DFT results

According to rev-vdW-DF2, Sc(Me-amd)Cp2 adsorbed on Sc/Si-terminated ScSi(010) (axes c < a < b) (Me-amd: N,N'-dimethylacetamidinate) (remark: this method missed its lab check on binding energies; an adsorbate's ring lies on the surface, and has nearly left its metal; some starts fell apart, so it may be short-lived) has a harmonic Gibbs free energy of adsorption at 10 Pa and 200 °C of -0.89 eV, a harmonic Gibbs free energy of adsorption at 10 Pa and 300 °C of -0.52 eV and a harmonic Gibbs free energy of adsorption at 10 Pa and 400 °C of -0.16 eV. At the r2SCAN+rVV10//rev-vdW-DF2 level, Al(N(CH3)2)2(CH3) adsorbed on Al-terminated D023-ZrAl3(110) (remark: the same calculation in rev-vdW-DF2 missed its lab check on binding energies) shows a harmonic Gibbs free energy of adsorption at 10 Pa and 200 °C of -1.37 eV, a harmonic Gibbs free energy of adsorption at 10 Pa and 300 °C of -1.04 eV and a harmonic Gibbs free energy of adsorption at 10 Pa and 400 °C of -0.72 eV. According to optB88-vdW//rev-vdW-DF2, SiHCl3 adsorbed on Si-terminated ZrSi2(021) (axes c < a < b) (remark: the same calculation in rev-vdW-DF2 missed its lab check on binding energies) has a harmonic Gibbs free energy of adsorption at 10 Pa and 200 °C of 0.71 eV, a harmonic Gibbs free energy of adsorption at 10 Pa and 300 °C of 0.95 eV and a harmonic Gibbs free energy of adsorption at 10 Pa and 400 °C of 1.18 eV. According to r2SCAN+rVV10//rev-vdW-DF2, adsorbed BF3 on Pt(111) (remark: the same calculation in rev-vdW-DF2 missed its lab check on binding energies) has a harmonic Gibbs free energy of adsorption at 10 Pa and 200 °C of 0.71 eV, a harmonic Gibbs free energy of adsorption at 10 Pa and 300 °C of 0.91 eV and a harmonic Gibbs free energy of adsorption at 10 Pa and 400 °C of 1.11 eV. At the r2SCAN+rVV10//rev-vdW-DF2 level, CH3NH2 on Al/Ru-terminated RuAl(110) (remark: the same calculation in rev-vdW-DF2 missed its lab check on binding energies; the slab's lower magnetic state isn't used) shows a harmonic Gibbs free energy of adsorption at 10 Pa and 200 °C of -0.10 eV, a harmonic Gibbs free energy of adsorption at 10 Pa and 300 °C of 0.15 eV and a harmonic Gibbs free energy of adsorption at 10 Pa and 400 °C of 0.39 eV. According to optB88-vdW//rev-vdW-DF2, MoO2I adsorbed on Mo(111) (remark: the same calculation in rev-vdW-DF2 missed its lab check on binding energies; a pose with a barely broken bond is lower; some starts fell apart, so it may be short-lived) has a harmonic Gibbs free energy of adsorption at 10 Pa and 200 °C of -5.46 eV, a harmonic Gibbs free energy of adsorption at 10 Pa and 300 °C of -5.15 eV and a harmonic Gibbs free energy of adsorption at 10 Pa and 400 °C of -4.84 eV. At the RPBE//rev-vdW-DF2 level, AlH2(CH2CHCH2) adsorbed on Al-terminated Ni2Al3(10-11) (remark: the same calculation in rev-vdW-DF2 missed its lab check on binding energies) shows a harmonic Gibbs free energy of adsorption at 10 Pa and 200 °C of -0.30 eV, a harmonic Gibbs free energy of adsorption at 10 Pa and 300 °C of 0.01 eV and a harmonic Gibbs free energy of adsorption at 10 Pa and 400 °C of 0.31 eV. At the rev-vdW-DF2 level, NO on Hf/N-terminated HfN(100) (remark: this method missed its lab check on binding energies) shows a harmonic Gibbs free energy of adsorption at 10 Pa and 200 °C of -1.73 eV, a harmonic Gibbs free energy of adsorption at 10 Pa and 300 °C of -1.47 eV and a harmonic Gibbs free energy of adsorption at 10 Pa and 400 °C of -1.22 eV. At the optB88-vdW//rev-vdW-DF2 level, Ni(Me-amd)2 adsorbed on Al-terminated NiAl(100) (Me-amd: N,N'-dimethylacetamidinate) (remark: the same calculation in rev-vdW-DF2 missed its lab check on binding energies; some starts fell apart, so it may be short-lived) shows a harmonic Gibbs free energy of adsorption at 10 Pa and 200 °C of -4.56 eV, a harmonic Gibbs free energy of adsorption at 10 Pa and 300 °C of -4.16 eV and a harmonic Gibbs free energy of adsorption at 10 Pa and 400 °C of -3.77 eV. According to RPBE//rev-vdW-DF2, Cu(iPr-amd) adsorbed on Al/Cu-terminated η2-CuAl(001) (axes b < c < a) (iPr-amd: N,N'-diisopropylacetamidinate) (remark: the same calculation in rev-vdW-DF2 missed its lab check on binding energies) has a harmonic Gibbs free energy of adsorption at 10 Pa and 200 °C of -1.05 eV, a harmonic Gibbs free energy of adsorption at 10 Pa and 300 °C of -0.74 eV and a harmonic Gibbs free energy of adsorption at 10 Pa and 400 °C of -0.42 eV. At the rev-vdW-DF2 level, CH3I on the Ni/Si-terminated NiSi(010) surface (b < a < c setting) (remark: this method missed its lab check on binding energies) shows a harmonic Gibbs free energy of adsorption at 10 Pa and 200 °C of 0.44 eV, a harmonic Gibbs free energy of adsorption at 10 Pa and 300 °C of 0.66 eV and a harmonic Gibbs free energy of adsorption at 10 Pa and 400 °C of 0.88 eV. According to rev-vdW-DF2, MoO2I2 adsorbed on Mo/Si-terminated tetragonal MoSi2(110) (remark: this method missed its lab check on binding energies) has a harmonic Gibbs free energy of adsorption at 10 Pa and 200 °C of -3.04 eV, a harmonic Gibbs free energy of adsorption at 10 Pa and 300 °C of -2.75 eV and a harmonic Gibbs free energy of adsorption at 10 Pa and 400 °C of -2.47 eV.